Simulation summary

HSE06+D3(BJ) predicts that C8H18N2Se4 in C2/m, no. 12 (remark: doubtful: it includes the strain energy of another functional's geometry) has a heat of formation of -0.07 eV per atom.

DFT (PBEsol) predicts that La2Ni2O5 in C2/c (at 6 GPa) has a net spin moment of 0.13 Bohr magnetons per atom.

PET-MAD-S 1.6 (machine-learned potential) predicts that wolframite-type ScTaO4 (+1.2% strain applied along the [010] axis) has a volume per atom of 11.7 A^3/atom.

SCAN gives PdSiSe in Pca21 (remark: doubtful: it includes the strain energy of another functional's geometry) a heat of formation of -0.50 eV per atom.

DFT (PBEsol) gives HfCu4Zn in F-43m, no. 216 (-1% strain applied along the [110] axis) a DOS within ~0.2 eV of E_F of 0.195 states/eV per atom, an energy relative to the unstrained structure of 0.862 meV atom⁻¹ and a stress along the uniaxial loading direction (positive for tension) of -2.023 GPa.

MACE-MPA-0 (machine-learned potential) gives Sc4AuCu2Ga in R-3m, no. 166 a C44 of 39.07 GPa, a ν_VRH of 0.267, an isotropic aggregate V_P of 4.577 km/s, a polycrystalline shear wave velocity of 2.579 km/s and a Debye temperature from elastic constants of 323.7 K.

PET-MAD-S 1.6 (machine-learned potential) gives V5Si in Cmmm (+1% biaxial strain in the (001) plane) a volume per atom of 13.3 A^3/atom.

r²SCAN+D3(BJ) predicts that TaWSSe3 in P-3m1, no. 164 (P = 4 GPa) has a volume per atom of 19.3 A^3/atom.

rev-vdW-DF2 predicts that VOF2 in Imm2 (spins up-up-down-down) has a net spin moment of 0.00 Bohr magnetons per atom.

DFT (PBEsol) predicts that TiCoCu in I4mm (at 5 GPa) has a net spin moment of 0.09 Bohr magnetons per atom.

PET-OMAD-S (machine-learned potential) gives SrLaCu2Al12 in I4/mmm a volume per atom of 19.0 A^3/atom.

optB88-vdW gives Ga4Al3N4As3 in Imm2, no. 44 a DOS within ~0.4 eV of E_F of 0.090 states/eV per atom.

MACE-MPA-0 (machine-learned potential) predicts that ordered In0.5Al0.5Sb in Cm, no. 8 has a volume per atom of 26.4 A^3/atom.

DFT (LDA) predicts that NaLiRu2S6 in C2 (remark: doubtful: it includes the strain energy of another functional's geometry) has a heat of formation of -0.64 eV per atom.

HSE06+D3 gives CH3SiNO in Pnma, no. 62 (+2% biaxial (001) strain at constant perpendicular cell length) a calculated minimum direct band gap of 7.209 eV, an energy relative to the unstrained structure of 0.202 meV atom⁻¹ and a ⟨σ_∥⟩ (tension positive) of 0.278 GPa.

DFT (PBEsol) predicts that Ca3Hf2S7 in I4/mmm has a heat of formation of -1.67 eV per atom.